First-principles data

| Compound | Symmetry | Case | Theory | Remark | Result | measured |
|---|---|---|---|---|---|---|
| La2O3 | P6/mmm | -2% biaxial strain in the (0001) plane | HSE06@PBE | - | computed lowest direct bandgap 3.399 eV | La2O3 (C-form, Ia-3): optical gap 5.6 eV (film, onset of strong absorption, UV absorption edge) |
| O3PbTi | P4mm | - | LDA | - | computed band gap 1.49 eV | - |
| Li2CuIn | Fm-3m | - | PBE | - | average DOS within approximately ±0.2 eV of the Fermi level 0.304 states/eV per atom; mean Fermi velocity ⟨vF⟩ 10.53 10⁵ m/s; Hill-averaged shear modulus GH 20.98 GPa; isotropic Young's modulus in the Voigt–Reuss–Hill (VRH) scheme 54.37 GPa; elastic stiffness constant C11 52.60 GPa; elastic stiffness constant C12 40.35 GPa | - |
| Al4BiP2Sb | Pmm2 | +2.4% uniaxial strain along [010], other dimensions held | PBEsol | without LO-TO splitting | top zone-centre optical mode 369 cm⁻¹ | - |
| Nb2WMoS8 | Pmm2 | +3% uniaxial strain along [100] | revTPSS | doubtful | average DOS within approximately ±0.4 eV of the Fermi level 0.431 states/eV per atom | - |
| CoNiGeSi | P4mm | - | PET-OMat-S (machine-learned potential) | - | enthalpy of formation -0.28 eV per atom | - |
| MnZn4 | Im-3m | - | PBEsol | not the ground state; doubtful | average DOS within approximately ±0.4 eV of the Fermi level 0.757 states/eV per atom; DOS spin polarization near EF -14.63 % | - |
| O12S3Sn2 | R-3 | -3% biaxial strain in the (0001) plane | rev-vdW-DF2 | - | volume 14.5 Å³ per atom | - |